TASK run on SiO2 on Si(001), Si dangling bond (backed by three Si, a model of the Pb1 centre) with added S near the interface, 0.7 Å into the Si from interface 2 (remark: one site in one model; shallow levels aren't counted; a lower structure may be missing; the passivant also bonds to other atoms) finished: stable charge with the Fermi level at the VBM of Si = 0.00 e, stable charge with the Fermi level at the CBM of Si = -1 e